{"compound": "MoBa₂O₄", "space_group": "I4/mmm", "system": "bands: r2scan, kelvin: 600", "method": "r²SCAN+DMFT on the frontier bands at 600 K", "single-axis instantaneous local moment (frontier-band DMFT) [μB]": 1.65}